Calculated properties

| Compound | Space group | Method | Result | lab value |
|---|---|---|---|---|
| orthorhombic Sn2SeS | Pmn2_1 | rev-vdW-DF2 | volume per atom 26.0 Å^3/atom | - |
| monoclinic SiAsH | P2_1/m | r2SCAN+rVV10 | ρ 2.98 g/cm^3; energy above the convex hull of competing phases 68 meV per atom; energy of cohesion 3.41 eV/atom | - |
| Bi2ScAlO6 | R3 | G0W0 with spin-orbit coupling | calculated energy gap 4.01 eV | - |
| orthorhombic thallium(I) pertechnetate | Pnma | r2SCAN+rVV10 | volume per atom 16.6 Å^3/atom | - |
| monoclinic Mo3Se2S4 | C2/c | DFT-r2SCAN | ΔHf -0.90 eV/atom | - |
| Ca2Pd2Pt2As3 | I-4m2 | PBEsol, at 300 K with vibrations | vibrationally corrected PBEsol equilibrium volume at 300 K 19.53 Å^3/atom | - |
| monoclinic NbIrO2Cl4 | C2/m | DFT-HSE06 | calculated energy gap 1.91 eV | - |
| BaYIO6 | P312 | DFT-r2SCAN | static dielectric constant κ 11.6 | - |
| orthorhombic NbBa3Sb3O | Pnma | r2SCAN+rVV10 | ΔHf -1.47 eV/atom | - |
| orthorhombic SrNaBN2 | Aem2 | DFT-r2SCAN | ΔHf -1.04 eV/atom | - |
| alpha-PbO2-type iridium(IV) oxide | - | DFT-r2SCAN | ρ 11.82 g/cm^3; energy of cohesion 5.13 eV/atom; density of states at the Fermi level 0.668 per eV per atom | IrO2 (P42/mnm): density = 11.7 g/cm³; IrO2 (tetragonal, P42/mnm): cohesive energy = 4.6736 eV per atom (0 K) |
| hexagonal CaC6 | P6/mmm | DFT-r2SCAN | magnetic moment per atom 0.00 μB per atom | - |